- monoclinic Cl6Hg3Se2Zr in P2_1/c: r2SCAN+rVV10 with independent particles and HSE06's gap, at long wavelengths zero-frequency birefringence at the independent-particle level 0.109, static refractive index in the independent-particle approximation 2.20
- monoclinic F7PSr in P2_1/c: r2SCAN density ρ 3.54 g/cm^3, energy above the convex hull of competing phases -22 meV per atom, E_coh 4.58 eV/atom